Formula	Symmetry	Case	Functional	Result	measured
Ba2Bi2O5	P21/c	-	r2SCAN	mass per unit volume 7.56 g/cm^3; E_compound − E_competing phases -21 meV/atom; cohesive energy (E_coh) 4.61 eV atom⁻¹	-
LiPt2Bi4	R-3m	-	r2SCAN+D4	mass per unit volume 11.86 g/cm^3; E_compound − E_competing phases 23 meV/atom; density of states at the Fermi level 0.26 per eV per atom	-
Mn5Si3-type Ti5Si3	-	-	r2SCAN+rVV10	mass per unit volume 4.41 g/cm^3; E_compound − E_competing phases -37 meV/atom; cohesive energy (E_coh) 5.70 eV atom⁻¹; density of states at the Fermi level 0.49 per eV per atom	density = 4.32 g/cm³ (pycnometry)
Pa2AuZn3	Fmmm	-	r2SCAN	mass per unit volume 12.15 g/cm^3; E_compound − E_competing phases 8 meV/atom; cohesive energy (E_coh) 3.64 eV atom⁻¹; density of states at the Fermi level 0.87 per eV per atom	-
InNbO3	I41md	-	r2SCAN	mass per unit volume 5.66 g/cm^3; E_compound − E_competing phases 60 meV/atom; cohesive energy (E_coh) 5.74 eV atom⁻¹	-
RuNb7Si8O32	I-42m	-	r2SCAN	mass per unit volume 4.82 g/cm^3; E_compound − E_competing phases 179 meV/atom; cohesive energy (E_coh) 6.44 eV atom⁻¹; density of states at the Fermi level 0.17 per eV per atom	-
MgSnF6	R-3	-	r2SCAN	mass per unit volume 3.99 g/cm^3; E_compound − E_competing phases -94 meV/atom; cohesive energy (E_coh) 4.43 eV atom⁻¹	-
Li2CaSiO4	I-42m	-	r2SCAN	mass per unit volume 2.96 g/cm^3; E_compound − E_competing phases -18 meV/atom; cohesive energy (E_coh) 5.55 eV atom⁻¹	-
Pr2Sn2O7 pyrochlore	-	-	r2SCAN	mass per unit volume 6.91 g/cm^3; E_compound − E_competing phases -126 meV/atom	-
Cu2Te2Se	P-1	-	r2SCAN	mass per unit volume 6.28 g/cm^3; E_compound − E_competing phases 105 meV/atom; cohesive energy (E_coh) 2.98 eV atom⁻¹; density of states at the Fermi level 0.22 per eV per atom	-
AgCuGa2O4	P-6m2	-	r2SCAN	mass per unit volume 6.78 g/cm^3; E_compound − E_competing phases 29 meV/atom; cohesive energy (E_coh) 4.41 eV atom⁻¹	-
CaWO4	I41/a	-	r2SCAN+rVV10	mass per unit volume 6.24 g/cm^3; E_compound − E_competing phases -130 meV/atom; cohesive energy (E_coh) 6.56 eV atom⁻¹	density = 6.06 g/cm³ (scheelite, 298 K)
TmPdSn	P-62m	-	r2SCAN	mass per unit volume 10.40 g/cm^3; E_compound − E_competing phases -103 meV/atom; density of states at the Fermi level 0.37 per eV per atom	-
NbAs2	C2/m	-	r2SCAN	mass per unit volume 7.38 g/cm^3; E_compound − E_competing phases -80 meV/atom; cohesive energy (E_coh) 4.67 eV atom⁻¹; density of states at the Fermi level 0.07 per eV per atom	density = 7.41 g/cm³ (monoclinic)
MnIn24As7Te24	P1	-	r2SCAN+rVV10	mass per unit volume 5.70 g/cm^3; E_compound − E_competing phases 78 meV/atom; cohesive energy (E_coh) 2.99 eV atom⁻¹; density of states at the Fermi level 0.00 per eV per atom	-
Sr3As4	Fdd2	-	r2SCAN+rVV10	mass per unit volume 4.72 g/cm^3; E_compound − E_competing phases -11 meV/atom; cohesive energy (E_coh) 3.75 eV atom⁻¹	-
SrPt3Al2	P6/mmm	-	PBEsol	mass per unit volume 11.19 g/cm^3; E_compound − E_competing phases -20 meV/atom; density of states at the Fermi level 0.24 per eV per atom	-
Hf5Al3	P6_3/mcm	-	r2SCAN+rVV10	mass per unit volume 10.13 g/cm^3; E_compound − E_competing phases 54 meV/atom; cohesive energy (E_coh) 5.92 eV atom⁻¹; density of states at the Fermi level 0.79 per eV per atom	-
Ca3NiZr4(AsO4)8	Fmm2	-	B3LYP	mass per unit volume 4.61 g/cm^3; E_compound − E_competing phases 51 meV/atom	-
Ba2NiWO6	Fm-3m	-	r2SCAN	mass per unit volume 7.75 g/cm^3; E_compound − E_competing phases -30 meV/atom; cohesive energy (E_coh) 6.00 eV atom⁻¹	-
Ba7Sr8Ca(O2)16	P1	-	r2SCAN0	mass per unit volume 5.01 g/cm^3; E_compound − E_competing phases 32 meV/atom	-
LaHg2Bi	P4/mmm	-	r2SCAN+rVV10	mass per unit volume 11.26 g/cm^3; cohesive energy (E_coh) 2.69 eV atom⁻¹; density of states at the Fermi level 0.36 per eV per atom	-
RbAgSb2	Cmcm	NSP calculation	r2SCAN+rVV10	mass per unit volume 5.90 g/cm^3; cohesive energy (E_coh) 2.62 eV atom⁻¹; density of states at the Fermi level 0.324 per eV per atom	-
NdGa	Cmcm	-	r2SCAN+rVV10	mass per unit volume 6.83 g/cm^3; E_compound − E_competing phases -20 meV/atom; density of states at the Fermi level 0.79 per eV per atom	-
Mn5Ge3	P6_3/mcm	-	r2SCAN	mass per unit volume 7.27 g/cm^3; E_compound − E_competing phases -31 meV/atom; cohesive energy (E_coh) 3.66 eV atom⁻¹; density of states at the Fermi level 0.41 per eV per atom	-
Ba3Ge2O7	I4/mmm	-	r2SCAN	mass per unit volume 6.78 g/cm^3; E_compound − E_competing phases 169 meV/atom; cohesive energy (E_coh) 5.27 eV atom⁻¹	-
Mg2Ni3P	R-3m	-	r2SCAN+rVV10	mass per unit volume 5.66 g/cm^3; E_compound − E_competing phases -48 meV/atom; cohesive energy (E_coh) 4.13 eV atom⁻¹; density of states at the Fermi level 0.52 per eV per atom	-
Y3Pd2Au3	P4/mmm	-	r2SCAN	mass per unit volume 10.71 g/cm^3; E_compound − E_competing phases 52 meV/atom; cohesive energy (E_coh) 4.73 eV atom⁻¹; density of states at the Fermi level 0.47 per eV per atom	-
CuSn2	Fm-3m	-	PBEsol	mass per unit volume 7.67 g/cm^3; E_compound − E_competing phases 42 meV/atom; density of states at the Fermi level 0.39 per eV per atom	-
Sc8Ga7IrF48	R-3	NSP calculation	r2SCAN+U	mass per unit volume 3.79 g/cm^3	-
AgSe2	Pa-3	-	r2SCAN	mass per unit volume 6.38 g/cm^3; E_compound − E_competing phases -22 meV/atom; cohesive energy (E_coh) 2.73 eV atom⁻¹; density of states at the Fermi level 0.50 per eV per atom	-
beta-Li2BeSiO4	-	-	r2SCAN+rVV10	mass per unit volume 2.73 g/cm^3; E_compound − E_competing phases -38 meV/atom; cohesive energy (E_coh) 5.77 eV atom⁻¹	density = 2.688 g/cm³ (liberite)